Computed values

InGaBP3 (space group #156), -1% isotropic strain within the (0001) plane by SCAN => computed band gap 0.54 eV
HgZn3SSe3 (space group #156) by DFT-HSE06 => computed band gap 1.15 eV